First-principles data

NaMn2GaO4 [Pc] by DFT-r2SCAN → formation energy per atom -1.96 eV atom⁻¹
CuNi$_3$O$_4$ [Pm$\bar{3}$m, no. 221] by DFT-r2SCAN → formation energy per atom -1.02 eV atom⁻¹
SrZn(CO3)2 [P-4n2] by DFT (LDA) → formation energy per atom -2.10 eV atom⁻¹
Mg$_2$NiCo$_2$Se$_5$ [P$\bar{4}$m2, no. 115] by DFT-r2SCAN → formation energy per atom -0.72 eV atom⁻¹